{"compound": "monoclinic P21/c HfO2 co-doped with Y (12.5%) and W (6.25%) on the cation sublattice", "system": "zero pressure, one Hf26Y4W2O64 SQS", "method": "r²SCAN+rVV10", "remark": "not checked against measurements", "ΔE vs. Pca2_1 [meV per formula unit]": -35.4}
{"compound": "P21/c monoclinic phase of Hf0.5Zr0.5O2 with Tb dopants at 18.8% of cation sites and charge-neutralizing O vacancies at 4.69% of sites", "system": "zero pressure, one Hf13Zr13Tb6O61 SQS", "method": "PBEsol", "remark": "not checked against measurements; the polar phase is strongly distorted; a more distorted form of the stress-free polar phase is lower", "ΔE vs. Pca2_1 [meV per formula unit]": -21.2}
{"compound": "Hf0.5Zr0.5O2 in the tetragonal P42/nmc structure with Tm replacing 18.8% of the cations, charge-balanced by vacancies on 4.69% of the O sites", "system": "zero pressure, one Hf13Zr13Tm6O61 SQS", "method": "HSE06 on r²SCAN+rVV10 geometries", "remark": "the same calculation in r2SCAN+rVV10 missed its lab check; the polar phase is strongly distorted; nearer to cubic than to tetragonal", "ΔE vs. Pca2_1 [meV per formula unit]": -43.9}
{"compound": "antipolar orthorhombic (Pbca) Hf0.25Zr0.75O2 with Ti on 6.25% of the cation sites", "system": "stress-free, one quasi-random Zr23Hf7Ti2O64 cell", "method": "HSE06 on r²SCAN+rVV10 geometries", "remark": "not checked against measurements", "ΔE vs. Pca2_1 [meV per formula unit]": -3.6}
{"compound": "antipolar Pbca Hf0.5Zr0.5O2 co-doped with 6.25% Al on the cation sublattice and 3.12% Cl on the anion sublattice", "system": "zero pressure, one Hf15Zr15Al2O62Cl2 SQS", "method": "r²SCAN+rVV10", "remark": "not checked against measurements", "ΔE vs. Pca2_1 [meV per formula unit]": 4.6}
{"compound": "Sr/Ta co-doped tetragonal Hf0.5Zr0.5O2 (P42/nmc) with 6.25% Sr and 12.5% Ta on the cation sites", "system": "zero pressure, one Hf13Zr13Ta4Sr2O64 SQS", "method": "HSE06 on r²SCAN+rVV10 geometries", "remark": "the same calculation in r2SCAN+rVV10 missed its lab check; the tetragonal cell is distorted, and is tetragonal only on average", "ΔE vs. Pca2_1 [meV per formula unit]": 9.2}
{"compound": "antipolar orthorhombic (Pbca) ZrO2 co-doped with 12.5 cat.% Sc and 6.25 cat.% W", "system": "zero pressure, one Zr26Sc4W2O64 SQS", "method": "r²SCAN+rVV10", "remark": "not checked against measurements", "ΔE vs. Pca2_1 [meV per formula unit]": -7.8}
{"compound": "antipolar orthorhombic (Pbca) Hf0.5Zr0.5O2 co-doped with 3.12 cat.% Zn and 3.12 cat.% W", "system": "zero pressure, one Hf15Zr15ZnWO64 SQS", "method": "PBEsol", "remark": "not checked against measurements", "ΔE vs. Pca2_1 [meV per formula unit]": -13.2}
{"compound": "monoclinic (P21/c) ZrO2 with Ba on 3.12% of the cation sites and Ta on 6.25% of the cation sites", "system": "stress-free, one quasi-random Zr29Ta2BaO64 cell", "method": "r²SCAN+rVV10", "remark": "not checked against measurements", "ΔE vs. Pca2_1 [meV per formula unit]": -27.2}
{"compound": "tetragonal (P42/nmc) ZrO2 with Ba on 3.12% of the cation sites and Nb on 6.25% of the cation sites", "system": "stress-free, one quasi-random Zr29Nb2BaO64 cell", "method": "r2SCAN", "remark": "the same calculation in r2SCAN+rVV10 missed its lab check", "ΔE vs. Pca2_1 [meV per formula unit]": 16.5}
{"compound": "monoclinic (P21/c) Hf0.75Zr0.25O2 with Mg on 3.12% of the cation sites and compensating vacancies on 1.56% of the O sites", "system": "stress-free, one quasi-random Hf23Zr8MgO63 cell", "method": "r²SCAN+rVV10", "remark": "not checked against measurements", "ΔE vs. Pca2_1 [meV per formula unit]": -40.6}
{"compound": "ZrO2 in the tetragonal P42/nmc structure with Tb replacing 12.5% of the cations, charge-balanced by vacancies on 3.12% of the O sites", "system": "zero pressure, one Zr28Tb4O62 SQS", "method": "HSE06 on r²SCAN+rVV10 geometries", "remark": "the same calculation in r2SCAN+rVV10 missed its lab check; a more distorted form of the stress-free polar phase is lower", "ΔE vs. Pca2_1 [meV per formula unit]": -43.3}
{"compound": "nonpolar orthorhombic Pbcn polymorph of HfO2 at cation fractions of 6.25% La and 6.25% V", "system": "zero pressure, one Hf28La2V2O64 SQS", "method": "PBEsol", "remark": "not checked against measurements", "ΔE vs. Pca2_1 [meV per formula unit]": 30.4}
{"compound": "Mg/Mo co-doped tetragonal HfO2 (P42/nmc) with 3.12% Mg and 3.12% Mo on the cation sites", "system": "zero pressure, one Hf30MgMoO64 SQS", "method": "r2SCAN", "remark": "the same calculation in r2SCAN+rVV10 missed its lab check", "ΔE vs. Pca2_1 [meV per formula unit]": 51.7}
{"compound": "Hf0.75Zr0.25O2 in the tetragonal P42/nmc structure with Ca replacing 3.12% of the cations, charge-balanced by vacancies on 1.56% of the O sites", "system": "zero pressure, one Hf23Zr8CaO63 SQS", "method": "r2SCAN", "remark": "the same calculation in r2SCAN+rVV10 missed its lab check", "ΔE vs. Pca2_1 [meV per formula unit]": 48.2}
{"compound": "antipolar orthorhombic (Pbca) ZrO2 with La on 12.5% of the cation sites and W on 6.25% of the cation sites", "system": "stress-free, one quasi-random Zr26La4W2O64 cell", "method": "HSE06 on r²SCAN+rVV10 geometries", "remark": "not checked against measurements", "ΔE vs. Pca2_1 [meV per formula unit]": 9.4}
{"compound": "tetragonal (P42/nmc) ZrO2 with Na on 6.25% of the cation sites and compensating vacancies on 4.69% of the O sites", "system": "stress-free, one quasi-random Zr30Na2O61 cell", "method": "r²SCAN+rVV10", "remark": "this method missed its lab check", "ΔE vs. Pca2_1 [meV per formula unit]": -54.8}
{"compound": "nonpolar orthorhombic Pbcn polymorph of HfO2 at cation fractions of 6.25% Ba and 12.5% Nb", "system": "zero pressure, one Hf26Nb4Ba2O64 SQS", "method": "r2SCAN", "remark": "not checked against measurements", "ΔE vs. Pca2_1 [meV per formula unit]": -44.1}
{"compound": "monoclinic (P21/c) Hf0.75Zr0.25O2 with La on 6.25% of the cation sites and compensating vacancies on 1.56% of the O sites", "system": "stress-free, one quasi-random Hf23Zr7La2O63 cell", "method": "PBEsol", "remark": "not checked against measurements", "ΔE vs. Pca2_1 [meV per formula unit]": -30.0}